Calculated properties

When the reaction NiCp(NO)* + H* → Ni(NO)* + CpH* on Ni-terminated δ-Ni2Si(100) (axes b < a < c) is calculated with rev-vdW-DF2 (remark: this method missed its lab check; the saddle is only one stage's, and another may be higher; DFT didn't follow the whole path), the ETS − EIS, with the reactants adsorbed separately as the initial state is 0.57 eV. We ran r²SCAN on an In atom (bonded to 6 O; 3.76 Å from the defect) at interstitial H (charge -1; as H on metal; nearest metals In at 1.7 Å, Zn at 2.3 Å, Ga at 3.0 Å, In at 3.4 Å and In at 3.4 Å) in amorphous multicomponent oxide with In, Ga and Zn cations in a mole ratio of 2:1:1 (remark: not checked against measurements; a learned potential made the glass; usually not the lowest form at this charge; without the cell's charged background, about 0.2 eV higher per unit of positive charge; with the core hole its sign may differ) and found that its In 1s binding energy shift without final-state effects, relative to the In average in the defect-free film is 0.44 eV and its defect-induced initial-state shift in the In 1s binding energy of the same atom is -0.06 eV. When gaseous ReH2 (name: rhenium dihydride) is calculated with CCSD(T)//ωB97X-D3(BJ) (remark: not checked against measurements; a ground state's spin is unsure), the ionization energy without geometry relaxation is 8.91 eV, the IP_ad is 7.58 eV, the VEA is 1.31 eV and the adiabatic electron affinity (EA_a) is 1.40 eV. We ran r2SCAN with half a core hole on an O atom (of a hydroxyl; neighbours In at 2.12 Å (which has 5 O), In at 2.28 Å (6 O), In at 2.30 Å (6 O); H at 0.987 Å; 0.99 Å from the defect) at interstitial H (charge +1; as a hydroxyl; nearest metals In at 2.4 Å, Ga at 2.7 Å, In at 2.7 Å, In at 2.8 Å and In at 2.9 Å) in amorphous In-Ga mixed oxide with a molar In-to-Ga ratio of 3:1 (remark: such values missed their lab check; a learned potential made the glass) and found that its oxygen K-edge absorption threshold shift ΔE relative to the same atom in the absence of the defect is 2.40 eV and its O K-edge NEXAFS centroid shift referenced to the same atom without the defect is 1.36 eV.